DFT results

O2 Zr1 (space group P4/nmm) by HSE => calculated Eg 4.11 eV [measured: O2 Zr1 (phase not stated): band gap = 5.8 eV (gate oxide)]